- HfC (Fm-3m), interstitial Pt: DFT (r2SCAN) (remark: not checked against measurements; it pushes an atom of C off its site) solution energy (against bulk Pt) 7.04 eV
- Ti2N (P42/mnm), interstitial Rh: optB86b-vdW on r2SCAN geometries (remark: not checked against measurements) solution energy (against bulk Rh) 3.44 eV
- Ta5N6 (P63/mcm), interstitial Cr: DFT (r2SCAN) (remark: not checked against measurements; the ideal crystal is unstable in this method) solution energy (against bulk Cr) 1.70 eV
- Ta4N5 (I4/m), interstitial Au: RPBE on r2SCAN geometries (remark: not checked against measurements; a lower, disordered structure isn't counted) solution energy (against bulk Au) 6.09 eV
- ZrN (Fm-3m), Br trapped at a vacancy of Zr, Br next to 6 N and 4 Zr, including the vacancy's formation, Br taken from Br2 gas, removed Zr referred to the pure element: DFT (r2SCAN) (remark: not checked against measurements) solution energy (without zero-point energy) 6.82 eV, solution energy (with zero-point energy) 6.85 eV
- IrO2 (iridium oxide) (P42/mnm, #136), interstitial Cr (Cr_i): DFT (r2SCAN) (remark: not checked against measurements) solution energy (against bulk Cr) 0.51 eV
- TiAlN2 (I41/amd), interstitial Ga, an ordered alloy: optB86b-vdW on r2SCAN geometries (remark: not checked against measurements; a lower, disordered structure isn't counted) solution energy (against bulk Ga) 10.67 eV
- In atom inserted into amorphous Ru50Zr50, largest-void insertion with ionic relaxation, mean of the per-site values: DFT (r2SCAN) (remark: not checked against measurements; a learned potential made the glass) solution energy (against bulk In) 0.00 eV